GaAl₅N₆ (space group Amm2), neutral N-site vacancy (site 2 of 6), supercell size: 48 atoms, reference: pure elements
functional: SCAN+rVV10
remark: doubtful: it includes the strain energy of another functional's geometry
defect formation energy: 6.0 eV

InGa₃AlN₅ (space group Imm2), neutral Al-site vacancy, supercell size: 50 atoms, reference: pure elements
functional: SevenNet-l3i5+D3(BJ) (machine-learned potential)
defect formation energy: 8.8 eV